| Formula | System | Theory | Remark | Result |
|---|---|---|---|---|
| OH-covered monoclinic HfO2(-111) (2.3 terminal OH nm⁻², 2.3 bridging OH nm⁻²) | band of the symmetric Si-Cl stretch of Cl bonded to Si (mixed with the Hf-O stretch of O bonded to Hf and Si; Si-Si stretch of Si bonded to three Cl and Si; the higher in wavenumber of 2 such; one mode per cell) at the reacting site after the step O-H* + Si2Cl6 → O-Si(SiCl3)Cl2* + HCl (SiCl3 = trichlorosilyl), cell area 1.3 nm² | rev-vdW-DF2 | the product may have lower forms | mean length of the stretching bonds 2.070 Å |
| silanol-terminated SiO2 (α-cristobalite, (101) face) with 4.9 single ≡Si–OH sites per nm² | N atom (in C9H17N2O3Zr; bonded to 2 C and Zr; one of 2 alike) of the adsorbed product of the step O-Zr(C5H5)(NMe2)2* + O3 → O-Zr(NMe2)2(C5H5O3)* (earlier: ZrCp(NMe2)3 binds at O-H and loses NMe2 as HNMe2), areal coverage of 0.61 per square nanometer | HSE06 ΔSCF on r²SCAN+rVV10 geometries | not checked against measurements; the product may have lower forms | core-level N 1s binding-energy shift (relative to N bonded to 2 C and Zr in gaseous ZrCp(NMe2)3, a mean over 3 such atoms) 0.47 eV |